Simulation summary

compound & system & theory & net Bader charge of the reacting Ti atom at the TS [e] & net Bader charge of the reacting N atom at the TS [e] & net Bader charge of the reacting O atom at the TS [e] & net Bader charge of the reacting H atom at the TS [e] \\
\hline
bare TiN(100) surface & reaction Si(nBu)(OH)3 → C4H11O3Si* + H* (by O-H scission, with the H going to the surface's N; Si(nBu)(OH)3 = butyltrihydroxysilane), 1.16 nm² periodic slab model & r2SCAN+rVV10 & 1.89 & -1.79 & -1.52 & 0.56 \\